Simulation summary

Within PBEsol, the Σ75 (7-51)[11-2] symmetric tilt grain boundary in fcc Ag (remark: the same calculation in r2SCAN missed its lab check; a lower structure may exist) is found to have a σGB (grain boundary energy) of 0.488 J/m2.
Σ3 [1-10](111) symmetric tilt grain boundary in fcc Al was studied in PBEsol (remark: the same calculation in r2SCAN missed its lab check; sensitive to the k-points), where its σGB (grain boundary energy) equals 0.056 J/m2.
Within PBEsol, [1-100](11-26) STGB of hcp Zr (remark: the same calculation in r2SCAN missed its lab check; a lower structure may exist; may depend on the cell's size) is found to have a σGB (grain boundary energy) of 0.583 J/m2.
the Σ17 (334)[1-10] symmetric tilt grain boundary in rock-salt TiN was studied in r2SCAN (remark: not checked against measurements), where its grain boundary formation energy equals 2.291 J/m2 and its excess volume per area, ΔV/A equals 0.32 Å.
the Σ11 (441)/(-2-25)[1-10] asymmetric tilt grain boundary in bcc W was studied in RPBE (remark: the same calculation in r2SCAN missed its lab check), where its σGB (grain boundary energy) equals 2.525 J/m2.
the (31-41) twin boundary in AlB2-type TiB2 was studied in RPBE (remark: not checked against measurements), where its σGB (grain boundary energy) equals 3.367 J/m2.
the (311) twin interface in beta-Ga2O3 was studied in HSE06 (remark: not checked against measurements; a lower structure may exist), where its σGB (grain boundary energy) equals 1.387 J/m2.
Within r2SCAN, the asymmetric 78° grain boundary (1 -2 4)/(-1 0 1) in FeB-type TiSi (remark: not checked against measurements; a lower structure may exist) is found to have a grain boundary formation energy of 1.54 J/m2.
the (116)[1-10] symmetric tilt grain boundary in C11b MoSi2 was studied in RPBE (remark: not checked against measurements), where its σGB (grain boundary energy) equals 1.083 J/m2.
the (10-15) twin boundary in WC-type TaN was studied in RPBE (remark: not checked against measurements), where its σGB (grain boundary energy) equals 2.230 J/m2.
Within HSE06, the Σ5 (430)/(100)[001] asymmetric tilt grain boundary in diamond-cubic C (remark: not checked against measurements) is found to have a σGB (grain boundary energy) of 3.024 J/m2.
Within r2SCAN, the Σ9(111)/(-1-15)[1-10] asymmetric tilt GB in fcc Cu (remark: this method missed its lab check; a lower structure may exist) is found to have a grain boundary formation energy of 0.731 J/m2 and an excess volume per area, ΔV/A of 0.14 Å.
the Σ7 (321)[-111] symmetric tilt grain boundary in rock-salt HfN was studied in PBEsol (remark: not checked against measurements), where its σGB (grain boundary energy) equals 2.352 J/m2.
Within HSE06, the (101)[010] symmetrical tilt grain boundary in TiO2 with the rutile structure (remark: not checked against measurements; may depend on the cell's size; a lower structure may exist) is found to have a σGB (grain boundary energy) of 0.058 J/m2.
the (301)[010] symmetric tilt grain boundary in C11b WSi2 was studied in r2SCAN (remark: not checked against measurements), where its grain boundary formation energy equals 1.831 J/m2 and its excess volume per area, ΔV/A equals 0.32 Å.
Within r2SCAN, the sigma-3 [1-10] tilt boundary joining the (33-2) plane of one bcc Ta grain to the (-1 -1 14) plane of the other (remark: this method missed its lab check) is found to have a grain boundary formation energy of 0.793 J/m2 and an excess volume per area, ΔV/A of 0.08 Å.
Within r2SCAN, the Σ9 (110) twist grain boundary in fcc Ir (remark: this method missed its lab check) is found to have a grain boundary formation energy of 2.028 J/m2 and an excess volume per area, ΔV/A of 0.38 Å.
the Σ5 (430)/(100)[001] asymmetric tilt grain boundary in fluorite NiSi2 was studied in RPBE (remark: not checked against measurements), where its σGB (grain boundary energy) equals 0.873 J/m2.
the Σ99 (771)[1-10] symmetric tilt grain boundary in diamond-cubic Si was studied in HSE06 (remark: not checked against measurements; a lower structure may exist; may depend on the cell's size), where its σGB (grain boundary energy) equals 0.512 J/m2.
the Σ13 (320)[001] symmetric tilt grain boundary in fluorite CoSi2 was studied in PBEsol (remark: not checked against measurements; may include another fault beside the boundary; a lower structure may exist; may depend on the cell's size), where its σGB (grain boundary energy) equals 0.995 J/m2.
the fcc Rh Σ11(113)[1-10] STGB was studied in RPBE (remark: the same calculation in r2SCAN missed its lab check), where its σGB (grain boundary energy) equals 0.465 J/m2.
the Σ41 (540)[001] symmetric tilt grain boundary in bcc Mo was studied in RPBE (remark: the same calculation in r2SCAN missed its lab check), where its σGB (grain boundary energy) equals 1.313 J/m2.
Within PBEsol, the Σ9 (552)/(-1-12)[1-10] asymmetric tilt grain boundary in CsCl-type RuAl (remark: not checked against measurements) is found to have a σGB (grain boundary energy) of 1.758 J/m2.
Within r2SCAN, the Σ17 (530)[001] symmetric tilt grain boundary in CsCl-type RhAl (remark: not checked against measurements) is found to have a grain boundary formation energy of 1.626 J/m2 and an excess volume per area, ΔV/A of 0.46 Å.